DFT results

B2GP-PLYP-D3(BJ)//ωB97X-D3(BJ) run on gas-phase ion-pair formation e⁻ + SnH2(OMe) → SnH(OMe)⁺ + H⁻ + e⁻ (remark: not checked against measurements) finished: thermochemical threshold energy at 0 K = 9.39 eV
r²SCAN-D4//ωB97X-D3(BJ) run on dissociative electron attachment to gas-phase SF4Br yielding Br⁻ and SF4 (remark: not checked against measurements; a species has a lower, rearranged form; the neutral has a lower form) finished: thermochemical threshold energy at 0 K = -3.64 eV
PBE0-D3(BJ)//ωB97X-D3(BJ) run on dissociative (e,2e) reaction of gas-phase SnHI2 leading to neutral SnHI and the I⁺ ion (remark: not checked against measurements) finished: thermochemical threshold energy at 0 K = 11.86 eV
r²SCAN-D4//ωB97X-D3(BJ) run on gas-phase ion-pair formation e⁻ + SnCl3(OEt) → SnCl2(OEt)⁺ + Cl⁻ + e⁻ (remark: not checked against measurements) finished: thermochemical threshold energy at 0 K = 8.19 eV
r²SCAN-D4//ωB97X-D3(BJ) run on gas-phase dissociative ionization e⁻ + TaCl4(OMe) → TaCl4⁺ + OCH3 + 2 e⁻ (remark: not checked against measurements) finished: thermochemical threshold energy at 0 K = 11.04 eV
r²SCAN-D4//ωB97X-D3(BJ) run on gas-phase dissociative ionization e⁻ + InF3(NCMe) → InF2(NCMe)⁺ + F + 2 e⁻, NCMe: acetonitrile (remark: not checked against measurements) finished: thermochemical threshold energy at 0 K = 11.89 eV
PBE0-D3(BJ)//ωB97X-D3(BJ) run on F-loss channel forming SF2Cl⁻ in DEA to gaseous SF3Cl (remark: not checked against measurements) finished: thermochemical threshold energy at 0 K = 0.31 eV
PBE0-D3(BJ)//ωB97X-D3(BJ) run on gas-phase dissociative ionization e⁻ + Si(nBu)Cl3 → Si(nBu)Cl2⁺ + Cl + 2 e⁻ (remark: not checked against measurements) finished: thermochemical threshold energy at 0 K = 11.45 eV
ωB97M-V//ωB97X-D3(BJ) run on the gas-phase dissociative ionization e⁻ + ZnEt2(NCMe) → ZnEt2 + MeCN⁺ + 2 e⁻, NCMe: acetonitrile (remark: not checked against measurements) finished: thermochemical threshold energy at 0 K = 12.08 eV
B2GP-PLYP-D3(BJ)//ωB97X-D3(BJ) run on gas-phase dissociative electron attachment e⁻ + SeMe(CF3) → Se(CF3)⁻ + CH3 (remark: not checked against measurements) finished: thermochemical threshold energy at 0 K = -0.16 eV
PBE0-D3(BJ)//ωB97X-D3(BJ) run on the gas-phase ion-pair formation e⁻ + SiH3(NC4H8) → SiH2(NC4H8)⁺ + H⁻ + e⁻, ligand: pyrrolidino (remark: not checked against measurements) finished: thermochemical threshold energy at 0 K = 9.22 eV
r²SCAN-D4//ωB97X-D3(BJ) run on the gas-phase dissociative electron attachment e⁻ + Ga(NMe3) → Ga⁻ + NMe3 (remark: not checked against measurements; an atom's spin-orbit lowering may be too small) finished: thermochemical threshold energy at 0 K = 0.16 eV